We ran LAK on r2SCAN geometries on an O atom (bonded to 1 In and 2 Ga; 3.32 Å from the defect) at interstitial H (charge -1; as a hydroxyl; nearest metals In at 2.6 Å, In at 2.8 Å, Ga at 2.9 Å, Ga at 3.0 Å and Ga at 3.4 Å) in amorphous In-Ga oxide (In:Ga = 1:2) (remark: such values missed their lab check; a learned potential made the glass; metals trap two of the electrons, and in HSE06 such forms are almost never as stable as charge +1) and found that its ¹⁷O NMR quadrupolar coupling parameter C_Q is 5.11 MHz.
We ran r2SCAN meta-GGA on an O atom (bonded to 4 In; 3.51 Å from the defect) at interstitial H (charge -1; as a hydroxyl; nearest metals In at 2.6 Å, Ga at 2.6 Å, In at 2.8 Å, In at 2.8 Å and In at 3.1 Å) in amorphous InGaO_x (In/Ga = 3/1) (remark: such values missed their lab check; a learned potential made the glass; it may ionize in a larger cell; metals trap two of the electrons, and in HSE06 such forms are almost never as stable as charge +1; includes a lasting rearrangement of the glass) and found that its ¹⁷O NMR quadrupolar coupling parameter C_Q is 1.84 MHz and its electric field gradient asymmetry parameter is 0.78.